Computed values

1. an O vacancy holding two H in amorphous In-Ga-Zn oxide (In:Ga:Zn = 2:3:1): DD-PBE0 (remark: a learned potential made the glass; not checked against measurements) std. dev. of ΔEr per H over sites, vacancy filled from H2 gas, charge 0 when empty and 0 when filled, Fermi level at the conduction band minimum 0.18 eV, std. dev. of ΔEr per H over sites, vacancy filled from H2 gas, charge +2 when empty and 0 when filled, Fermi level at the conduction band minimum 0.44 eV
2. an O vacancy holding one H in amorphous In-Sn-Zn oxide (In:Sn:Zn = 3:1:2): DD-PBE0 (remark: a learned potential made the glass; not checked against measurements) std. dev. of ΔEr per H over sites, vacancy filled from H2 gas, charge 0 when empty and +1 when filled, Fermi level at the conduction band minimum 0.38 eV, std. dev. of ΔEr per H over sites, vacancy filled from H2 gas, charge +2 when empty and +1 when filled, Fermi level at the conduction band minimum 0.40 eV
3. O vacancy that has trapped two H in amorphous In–Ga–Zn oxide of composition In:Ga:Zn = 1:1:2: r²SCAN (remark: a learned potential made the glass; not checked against measurements) std. dev. of ΔEr per H over sites, vacancy filled from H2 gas, charge 0 when empty and 0 when filled, Fermi level at the conduction band minimum 0.16 eV, std. dev. of ΔEr per H over sites, vacancy filled from H2 gas, charge +2 when empty and 0 when filled, Fermi level at the conduction band minimum 0.24 eV
4. O vacancy that has trapped two H in amorphous In–Ga–Zn oxide of composition In:Ga:Zn = 2:1:1: DD-PBE0 (remark: a learned potential made the glass; not checked against measurements) std. dev. of ΔEr per H over sites, vacancy filled from H2 gas, charge 0 when empty and 0 when filled, Fermi level at the conduction band minimum 0.18 eV, std. dev. of ΔEr per H over sites, vacancy filled from H2 gas, charge +2 when empty and 0 when filled, Fermi level at the conduction band minimum 0.28 eV
5. V_O with two trapped H atoms in a-InGaZnO4 quenched at 270 K/ps: DD-PBE0 (remark: a learned potential made the glass; not checked against measurements) std. dev. of ΔEr per H over sites, vacancy filled from H2 gas, charge 0 when empty and 0 when filled, Fermi level at the conduction band minimum 0.24 eV, std. dev. of ΔEr per H over sites, vacancy filled from H2 gas, charge +2 when empty and 0 when filled, Fermi level at the conduction band minimum 0.44 eV
6. O vacancy holding one H in amorphous Ga-Zn oxide (Ga:Zn = 1:1): HSE06 (relaxed in HSE06) (remark: a learned potential made the glass; not checked against measurements) std. dev. of ΔEr per H over sites, vacancy filled from H2 gas, charge 0 when empty and +1 when filled, Fermi level at the conduction band minimum 0.28 eV, std. dev. of ΔEr per H over sites, vacancy filled from H2 gas, charge +2 when empty and +1 when filled, Fermi level at the conduction band minimum 0.56 eV
7. an O vacancy holding two H in amorphous In-Ga-Zn oxide (In:Ga:Zn = 1:1:4): DD-PBE0 (remark: a learned potential made the glass; not checked against measurements) std. dev. of ΔEr per H over sites, vacancy filled from H2 gas, charge 0 when empty and 0 when filled, Fermi level at the conduction band minimum 0.22 eV, std. dev. of ΔEr per H over sites, vacancy filled from H2 gas, charge +2 when empty and 0 when filled, Fermi level at the conduction band minimum 0.19 eV
8. O vacancy holding two H in amorphous In-Ga oxide (In:Ga = 1:2): DD-PBE0 (remark: a learned potential made the glass; not checked against measurements) std. dev. of ΔEr per H over sites, vacancy filled from H2 gas, charge 0 when empty and 0 when filled, Fermi level at the conduction band minimum 0.15 eV, std. dev. of ΔEr per H over sites, vacancy filled from H2 gas, charge +2 when empty and 0 when filled, Fermi level at the conduction band minimum 0.50 eV